DFT (r2SCAN) gives W2B7 in P63/mmc a calculated density of 9.66 g/cm^3, an E_compound − E_competing phases of 23 meV per atom, a cohesive energy Ec of 6.84 eV/atom and an electronic density of states at the Fermi level N(EF) of 0.17 per eV per atom.